Simulation summary

PBEsol run on MoNiSi [Pnma], (100) surface, 11.9 Å film finished: calculated electronic band gap = 0.0 eV